Computed values

Task: estimate the DFT-HSE06 result for beta-Ge3N4 (space group P63/m).
Answer: computed minimum direct band gap 3.70 eV and computed SOC-corrected band gap 3.70 eV

Q: What does r2SCAN+rVV10 give for ZnAuGaS3 (space group P1, No. 1)?
A: The theoretical density is 5.78 g/cm3, the E_compound − E_competing phases is 97 meV atom⁻¹ and the cohesive energy Ec is 3.56 eV/atom.